DFT results

formula, symmetry, theory, remark, enthalpy of formation [eV/atom]
In4PAs2Sb, #111, PBEsol+D3, doubtful: it includes the strain energy of another functional's geometry, -0.14
Ca3PCl3, #65, HSE, -, -2.17
In3GaAlP5, #160, GGA-PBEsol, -, -0.29
chalcopyrite zinc silicon nitride, -, HSE, -, -0.87